Computed values

orthorhombic CaO5V2 [Pmmn, #59]; r2SCAN+U; ΔEf: -2.81 eV/atom
orthorhombic Ga2SeSi [Pna2_1, #33]; r2SCAN+rVV10; magnetic moment per atom: 0.00 μ_B/atom
triclinic CuDy2Ge4O12 [P-1, #2]; r²SCAN (remark: 4f moments left out; the magnetic order is undecided); maximum local moment m_max: 0.71 μ_B; saturation magnetic polarisation Js: 0.05 T; energy by which FM order is favored over the best competing order: 0.0 meV per magnetic atom
ScNiH3 [Cmcm]; r²SCAN; G: 71 GPa; Young's modulus (Y): 179 GPa
tetragonal AlInLi2S4 [I-4, #82]; r²SCAN; compression modulus: 45 GPa
rhombohedral BiSbTe4Tl2 [R-3m, #166]; r2SCAN+rVV10; ΔEf: -0.29 eV/atom
monoclinic CuInMgTe3 [Cm, #8]; HSE; calculated Eg^dir: 1.41 eV; calculated band gap including spin-orbit coupling: 1.22 eV
cubic GeNi2O4 [Fd-3m, #227]; r2SCAN+U; maximum local moment m_max: 1.70 μ_B; saturation magnetic polarisation Js: 0.00 T; energy by which FM order is favored over the best competing order: -3 meV per magnetic atom [measured: ordered moment 2.2 μB (spinel, for Ni, neutron diffraction)]
tetragonal Cd2HgMgS4 [I-42m, #121]; GW (G₀W₀@HSE06); calculated band gap: 2.75 eV
tetragonal Te2Zr3 [I4/mmm, #139]; r2SCAN+rVV10; compression modulus: 53 GPa
hexagonal Al2Hf6Ni [P-62m, #189], (0001) facet, no spin; r²SCAN; specific surface energy: 2.15 J/m^2
half-Heusler FeTeTi; r²SCAN; ΔE (ZrBeSi-type phase − this phase): 340 meV/atom
monoclinic Li3O16Ti6Zn3 [P2_1, #4], gap: HSE06, wavelength: 589, thickness: 500; an independent-particle absorption spectrum (r2SCAN+U, shifted to HSE06's gap); calculated offset of the absorption edge above Eg: 0.20 eV; n(589 nm): 2.00; refractive-index anisotropy at 589 nm: 0.324
hexagonal NiPTa [P-62m, #189]; r²SCAN; ΔEf: -0.74 eV/atom
cubic F4Si [F-43m, #216]; r²SCAN; magnetic moment per atom: 0.00 μ_B/atom
orthorhombic B3NbV [Cmcm, #63]; r2SCAN+DMFT at 600 K with a fixed double counting, paramagnetic; band gap of the paramagnetic state from DMFT: 0.0 eV; effective mass enhancement from dynamical mean-field theory: 1.15; coefficient of the T-linear electronic heat capacity per formula unit in DMFT: 4.7 mJ/(mol K²); largest single-axis instantaneous local moment from dynamical mean-field theory: 1.76 μ_B; maximum persistent local magnetic moment along one axis in the paramagnetic state (DMFT): 0.09 μ_B